Computed values

monoclinic HfO2 (space group P21/c), Sn on Hf's site next to Sn on Hf's site, charge -1, spin 1/2, about C1 symmetry, nucleus: O with 2 Hf at 2.02 to 2.10 Å and 1 Sn at 2.09 Å, 2.09 Å from the atom with the most spin
functional: HSE06
remark: this charge is never the stable one
principal component of A(¹⁷O) with the smallest absolute value: -57.4 MHz
¹⁷O HFC principal value Aii (second largest in magnitude): -57.9 MHz
¹⁷O principal hyperfine coupling constant (largest in magnitude): -84.7 MHz
A_iso^core(¹⁷O): 6.39 MHz

monoclinic ZrO2 (space group P21/c), Ga on Zr's site next to Ti on Zr's site, charge 0, spin 1/2, about C1 symmetry, nucleus: O with 1 Ti at 1.96 Å and 1 Zr at 2.15 Å, with the most spin
functional: HSE06
remark: a lower, rearranged state exists
principal component of A(¹⁷O) with the smallest absolute value: 74.1 MHz
¹⁷O HFC principal value Aii (second largest in magnitude): 74.7 MHz
¹⁷O principal hyperfine coupling constant (largest in magnitude): -296 MHz
A_iso^core(¹⁷O): 108 MHz